| Compound | Symmetry | System | Method | Remark | Result |
|---|---|---|---|---|---|
| TaW3GeSi7 | P4mm, no. 99 | - | r²SCAN | - | phonon-limited basal-plane resistivity at 300 K 16.34 μΩ cm; ρph(300 K) along c 35.47 μΩ cm; λep 0.197; electronic mean free path at T = 300 K 17.37 nm |
| hafnium tungsten nitride HfWN2 | P-6m2, no. 187 | - | HSE06 | - | density of states within about 0.4 eV of the Fermi energy 0.337 states/eV per atom |
| Ti3Zr3SiAs2 | P-62m, no. 189 | - | rSCAN | doubtful: it includes the strain energy of another functional's geometry | heat of formation -1.07 eV/atom |
| Hg2Cd2SSe3 | P3m1, no. 156 | - | MACE-MPA-0 (machine-learned potential) | - | B0 41 GPa |
| Ba4SeTe3 | Cmmm | -0.8% biaxial strain in the (001) plane | revM11 | - | calculated minimum vertical band gap 6.688 eV |
| Fr2MoAgBr6 | Fm-3m | - | optPBE-vdW | without LO-TO splitting | highest optical phonon frequency at Γ 195 cm-1 |
| Nb-Mo-Pt compound Nb6MoPt | Pm-3, no. 200 | - | PET-OMat-S (machine-learned potential) | - | longitudinal wave speed cL in a polycrystal 5.216 km/s; transverse elastic wave velocity in the polycrystal 2.463 km/s; Debye temperature from elastic constants 316.1 K |
| AlCdSbSe | R3m, no. 160 | under biaxial strain of -1% in the (0001) plane | r²SCAN | - | lowest zone-center optical phonon frequency (negative if imaginary) 44.15 cm-1 |